First-principles data

HSE06 predicts that P_O in monoclinic hafnium(IV) oxide (on O bonded to 4 Hf at 2.20 Å on average, magnetization 1 μB per cell at charge +4 and 0 μB per cell at charge +3) (remark: it has rearranged away from the named sites; one charge is never the lowest (negative U); such energies were too low in their lab check) has a vertical optical emission energy, conduction band to defect, charge +4 before capture of 3.04 eV and a vertical photoionization energy for electron emission from charge state +3 of 4.95 eV.